Calculated properties

Within DFT-HSE06, InAlO3 (space group C2/m) is found to have a net magnetic moment μ of 0.00 μB per atom.